compound, case, method, remark, energy of formation for charge state +2 [eV]
peroxide-type STH defect (q = +2) in a-InGaZnO (In/Ga/Zn = 3/1/2), "on atoms within a few Å of an O site at the top of the valence band, originally bonded to Ga at 1.86 Å, Zn at 1.98 Å, Zn at 2.16 Å, In at 2.21 Å, Fermi level at the conduction band minimum, against the perfect film", DD-PBE0, "a learned potential made the glass; not checked against measurements, and a related check on crystals missed; one site in one model", 3.14